formula, symmetry, functional, calculated band gap [eV]
CsSr2O6I, "R3, rhombohedral", HSE06, 4.13